First-principles data

* scandium hafnium zirconium nitride Sc3HfZr4N8 [R-3m, No. 166]: r2SCAN meta-GGA mean Sc Bader volume 8.8 Å³, mean Hf Bader volume 10.9 Å³, mean Zr Bader volume 11.3 Å³, mean N Bader volume 13.1 Å³
* francium sodium mercury fluoride Fr2NaHgF6 [Fm-3m, No. 225]: r2SCAN meta-GGA mean Fr Bader volume 35.4 Å³, mean Na Bader volume 8.4 Å³, mean Hg Bader volume 15.5 Å³, mean F Bader volume 15.4 Å³
* barium indium osmium oxide BaInOsO6 [P312, No. 149]: r2SCAN meta-GGA mean Ba Bader volume 26.3 Å³, mean In Bader volume 12.1 Å³, mean Os Bader volume 9.6 Å³, mean O Bader volume 15.8 Å³
* KNdSiS4 [P21, No. 4]: r2SCAN+rVV10 mean K Bader volume 21.5 Å³, mean Nd Bader volume 18.9 Å³, mean Si Bader volume 5.4 Å³, mean S Bader volume 32.3 Å³